Computed values

Crystal	Case	Functional	Remark	Smallest bonded O–Ga distance [angstrom]	Longest O–Ga bond length [angstrom]	Length of the O-Ta bond to the adsorbed species [angstrom]
InGaZnO4 (amorphous, 6.9 surface OH per nm²)	surface O atom (bonded to 2 Ga, and to Ta of the adsorbate; 1.5 Å below the adsorbate-free surface's top heavy atom) beside the adsorbed product of the step O-Ta(NtBu)(NEt2)2* + H2O → O-Ta(NtBu)(NEt2)(OH)* + HNEt2 (earlier: Ta(NtBu)(NEt2)3 binds at O-H and loses NEt2 as HNEt2), areal coverage of 0.86 per square nanometer	r²SCAN+rVV10	one small patch, and a learned potential made the glass; the surface is metastable, as it has a lower form; the product may have lower forms	1.80	1.83	2.26